Calculated properties

| Compound | Symmetry | Theory | Calculated band gap [eV] |
|---|---|---|---|
| HgF2 | Fm-3m | HSE06 | 2.89 |